{"compound": "Fe13Pt3", "space_group": "Amm2", "system": "(010) surface", "method": "DFT (r2SCAN)", "surface energy γ [J m-2]": 2.3}
{"compound": "Li4Ba3SrAs4", "space_group": "P-3m1", "method": "DFT (r2SCAN)", "total magnetic moment per atom [μ_B/atom]": 0.0}